| crystal | system | functional | remark | binding energy E_b of the zirconium 3d5/2 level with respect to the vacuum level of the surface without adsorbates (calibrated to one measured line) [eV] |
|---|---|---|---|---|
| clean monoclinic ZrO2(-111) slab | surface Zr atom (bonded to 6 O, and to S of the adsorbate; 1.1 Å below the adsorbate-free surface's top heavy atom) beside intact adsorbed H2S, at a coverage of 0.75/nm² | PBEsol ΔSCF on r2SCAN+rVV10 geometries | its lab check passed, but had no case like this; its calibration, in a metal, may not carry over; at best metastable, as a reacted form is lower; less sure for a transition metal in a compound | 186.56 |